compound & symmetry & system & theory & computed energy band gap [eV] & experiment \\
\hline
Rb₃Sb₂Br₉ & P3̄m1 & - & r²SCAN0 & 3.18 & optical gap = 2.48 eV \\
chalcostibite CuSbS2 & Pnma & on the r2SCAN+rVV10 structure & PBE0 & 2.28 & optical gap = 1.5 eV (surface oxidised to antimony oxide, optical measurements) \\
Rb₂In₂(Te₄O₁₀)(TeO₃)₂ & P1̄ & using the r²SCAN-relaxed structure & r²SCAN0 & 5.31 & - \\
Li₂WO₃(TeO₃) & P2₁/c & - & B3LYP & 5.34 & - \\
Th₂Se₅ & Pbcn & - & vdW-DF2 & 0.72 & - \\
KIn(TeO3)2 & Pnma & on the r2SCAN structure & G₀W₀@r²SCAN, plus r²SCAN's shift by spin-orbit coupling & 5.02 & - \\
NaInTe2 & I4/mcm & on the r2SCAN+rVV10 structure & PBEsol-1/2 & 1.49 & - \\
LiYF₄ & I4₁/a & using the r²SCAN-relaxed structure & G₀W₀@r²SCAN & 12.46 & optical gap = 10.7 eV (single crystal, reflection spectra) \\